DFT results

(10-10) Ti2GaN MAX phase surface, outermost layer a half-occupied layer of N, subsurface Ti2Ga
functional: r²SCAN
surface energy: 2.3 J/m2

(1 1 0) cubic ordered In0.125Ga0.875Sb surface (F-43m), outermost layer InGa3Sb4, subsurface Ga4Sb4, from the bulk band edges
functional: HSE
ionization energy: 4.8 eV

LiAlSi (F-43m), (100) surface, ending in half a plane of Si over LiAl
functional: r²SCAN
outer atoms move out from slab middle (Si): 0.14 Å

monoclinic HfO2 (P21/c), Ca_Hf–Sr_Hf pair
functional: HSE
remark: the host may rearrange around Ca_Hf–Sr_Hf(0); another spin is within 0.1 eV
net spin moment (charge 0): 2 μB